Calculated properties

Crystal	Case	Method	Remark	Result
monolayer boron phosphide on a polar monolayer of α-In2Se3-type Ga2Se3	2×2 on √3×√3 cells, rotated by 30°, the polar layer strained to fit, the polar layer's dipole towards boron phosphide, which lies on its fourfold side	optB86b-vdW	not checked against measurements	valence band maximum relative to the vacuum above -4.683 eV; conduction band minimum relative to the vacuum above -4.390 eV
a 5-layer stack of MoSe2 in AbA BcB CaC BcB CaC stacking	sites lettered from the bottom, anions in capitals	optB86b-vdW	not checked against measurements	valence band maximum relative to the vacuum above -5.217 eV; conduction band minimum relative to the vacuum above -4.286 eV
a bilayer of ZrSSe (S-Zr-Se from the bottom) on ZrSSe (Se-Zr-S from the bottom) in AcB CaB stacking	sites lettered from the bottom, anions in capitals	rev-vdW-DF2	not checked against measurements	valence band maximum relative to the vacuum above -6.002 eV; conduction band minimum relative to the vacuum above -5.404 eV
an NbOI2-type monolayer of NbOBr2	at +2% strain along the halogen-bridged axis with the other axis held, relaxed from a polar start	r2SCAN+rVV10	not checked against measurements	valence band maximum relative to the vacuum above (at X) -5.921 eV; conduction band minimum relative to the vacuum above (at Y) -4.892 eV
a bilayer of GaSe-type Ga2SSe (Se-Ga-Ga-S from the bottom) on PtSe2 in AbC AccA stacking	sites lettered from the bottom, anions in capitals, strained to a common lattice	rev-vdW-DF2	not checked against measurements	valence band maximum relative to the vacuum above -5.694 eV; conduction band minimum relative to the vacuum above -4.532 eV
α-In2Se3-type monolayer of GaInS2Se with S-Ga-Se-In-S stacking from the bottom	reversed polarity (4-fold metal at top), cell clamped to the polar one (4-fold metal at bottom)	PBEsol with spin-orbit coupling	not checked against measurements	valence band maximum relative to the vacuum above (at Γ) -5.262 eV; conduction band minimum relative to the vacuum above (at Γ) -4.335 eV
WS2 (6L, AbA-BcB-AbA-BcB-CaC-AbA)	stacking order: bottom → top, anions: uppercase	LDA	not checked against measurements	valence band maximum relative to the vacuum above -5.393 eV; conduction band minimum relative to the vacuum above -4.502 eV
PtS2 under PtSSe (Se-Pt-S from the bottom), AbC AcB-stacked bilayer	anion positions in capital letters, lowest plane first, strained to remove the lattice mismatch	r2SCAN+rVV10	not checked against measurements	valence band maximum relative to the vacuum above (at 0.23 of the way from Γ to K) -6.467 eV; share of the valence band maximum on layer 1 from the bottom 35 %; share of the valence band maximum on layer 2 from the bottom 65 %; conduction band minimum relative to the vacuum above (at 0.50 of the way from Γ to M) -5.224 eV; share of the conduction band minimum on layer 1 from the bottom 75 %; share of the conduction band minimum on layer 2 from the bottom 25 %
a bilayer of H-WSeTe (Se-W-Te from the bottom) in AbA BcB stacking	sites lettered from the bottom, anions in capitals	rev-vdW-DF2	not checked against measurements	valence band maximum relative to the vacuum above -4.317 eV; conduction band minimum relative to the vacuum above -3.398 eV
monolayer boron phosphide on a polar monolayer of α-In2Se3-type Ga2S3	2×2 on √3×√3 cells, rotated by 30°, the polar layer strained to fit, the polar layer's dipole towards boron phosphide, which lies on its fourfold side	optB86b-vdW	not checked against measurements	valence band maximum relative to the vacuum above -5.296 eV; conduction band minimum relative to the vacuum above -4.379 eV
bilayer Ga2Te3 in the α-In2Se3 structure with oppositely polarized layers (octahedral sides inward, AbBcA BaCcB stacking)	stacking order: bottom → top, anions: uppercase	HSE06 on r2SCAN+rVV10 geometries	not checked against measurements; a layer's own planes slip at some shifts, so it may keep its form only by symmetry	valence band maximum relative to the vacuum above (at 0.30 of the way from Γ to M) -4.567 eV; share of the valence band maximum on layer 1 from the bottom 74 %; share of the valence band maximum on layer 2 from the bottom 26 %; conduction band minimum relative to the vacuum above (at 0.91 of the way from Γ to M) -3.990 eV; share of the conduction band minimum on layer 1 from the bottom 33 %; share of the conduction band minimum on layer 2 from the bottom 67 %
a bilayer of SnSSe (Se-Sn-S from the bottom) on SnSe2 in AbC BaC stacking	sites lettered from the bottom, anions in capitals, strained to a common lattice	optB86b-vdW	not checked against measurements	valence band maximum relative to the vacuum above -6.347 eV; conduction band minimum relative to the vacuum above -5.809 eV
monolayer GaSe-type AlS on a polar monolayer of α-In2Se3-type Ga2S3	1×1 on 1×1 cells, the polar layer strained to fit, the polar layer's dipole towards GaSe-type AlS, which lies on its fourfold side	rev-vdW-DF2 with spin-orbit coupling	not checked against measurements	valence band maximum relative to the vacuum above (at 0.27 of the way from Γ to M) -5.414 eV; share of the valence band maximum on layer 1 from the bottom 100 %; share of the valence band maximum on layer 2 from the bottom 0.00 %; conduction band minimum relative to the vacuum above (at M) -4.324 eV; share of the conduction band minimum on layer 1 from the bottom 10 %; share of the conduction band minimum on layer 2 from the bottom 90 %
monolayer TaOF2 (NbOI2 type)	polar input structure, geometry optimized	r2SCAN	not checked against measurements; it has no polar well	valence band maximum relative to the vacuum above -5.952 eV; conduction band minimum relative to the vacuum above -5.301 eV
an SnS-type monolayer of Ge2STe (Ge and S above, Ge and Te below)	relaxed from a polar start	PBEsol with spin-orbit coupling	not checked against measurements; another form is lower than the polar one	valence band maximum relative to the vacuum above (at 0.79 of the way from Γ to X) -4.278 eV; conduction band minimum relative to the vacuum above (at 0.15 of the way from X to S) -3.609 eV
a CuInP2S6-type monolayer of AgInP2Se6	relaxed from a polar start, dipole pointing down	r2SCAN+rVV10	not checked against measurements; it has no polar well	valence band maximum relative to the vacuum above (at K) -5.603 eV; conduction band minimum relative to the vacuum above (at Γ) -4.293 eV
ZrS2/Al2Se3 heterobilayer with polar α-In2Se3-type Al2Se3	1×1 on 1×1 supercell, polar layer strained to match, polarization pointing away from ZrS2, which sits on the sixfold-coordinated side	HSE06 on r2SCAN+rVV10 geometries	not checked against measurements	valence band maximum relative to the vacuum above (at 0.20 of the way from Γ to M) -6.973 eV; share of the valence band maximum on layer 1 from the bottom 99 %; share of the valence band maximum on layer 2 from the bottom 1 %; conduction band minimum relative to the vacuum above (at M) -5.115 eV; share of the conduction band minimum on layer 1 from the bottom 3 %; share of the conduction band minimum on layer 2 from the bottom 97 %
an antiparallel bilayer of CdI2-type ZnBr2 on ZrS2 in AbC AcB stacking	sites lettered from the bottom, anions in capitals, strained to a common lattice	HSE06 on r2SCAN+rVV10 geometries	not checked against measurements	valence band maximum relative to the vacuum above (at Γ) -7.087 eV; share of the valence band maximum on layer 1 from the bottom 100 %; share of the valence band maximum on layer 2 from the bottom 0.00 %; conduction band minimum relative to the vacuum above (at M) -5.001 eV; share of the conduction band minimum on layer 1 from the bottom 100 %; share of the conduction band minimum on layer 2 from the bottom 0.00 %
WSe2 multilayer of 6 layers stacked AbA/CaC/BcB/CaC/AbA/BcB from the bottom up	stacking order: bottom → top, anions: uppercase	LDA	not checked against measurements	valence band maximum relative to the vacuum above -5.161 eV; conduction band minimum relative to the vacuum above -4.238 eV
bilayer of WSiGeN4 (N-Si-N-W-N-Ge-N from the bottom) on WSi2N4 in AbBcBbA CbBaBbC stacking	anion positions in capital letters, lowest plane first, strained to remove the lattice mismatch	rev-vdW-DF2 with spin-orbit coupling	not checked against measurements	valence band maximum relative to the vacuum above (at Γ) -5.807 eV; share of the valence band maximum on layer 1 from the bottom 63 %; share of the valence band maximum on layer 2 from the bottom 37 %; conduction band minimum relative to the vacuum above (at K) -3.998 eV; share of the conduction band minimum on layer 1 from the bottom 0.00 %; share of the conduction band minimum on layer 2 from the bottom 100 %
α-In2Se3-type monolayer of AlInSSe2 with Se-Al-S-In-Se stacking from the bottom	reversed polarity (4-fold metal at top), cell clamped to the polar one (4-fold metal at bottom)	r2SCAN	not checked against measurements	valence band maximum relative to the vacuum above -5.393 eV; conduction band minimum relative to the vacuum above -3.543 eV
bilayer of GaSe-type GaInS2 (S-In-Ga-S from the bottom) on HfSe2 in AbC AbbA stacking	anion positions in capital letters, lowest plane first, strained to remove the lattice mismatch	LDA	not checked against measurements	valence band maximum relative to the vacuum above -5.196 eV; conduction band minimum relative to the vacuum above -4.945 eV
a bilayer of MoSiGeN4 (N-Si-N-Mo-N-Ge-N from the bottom) on MoSi2N4 in AbBcBbA CaAbAaC stacking	sites lettered from the bottom, anions in capitals, strained to a common lattice	optB86b-vdW	not checked against measurements	valence band maximum relative to the vacuum above -6.012 eV; conduction band minimum relative to the vacuum above -4.614 eV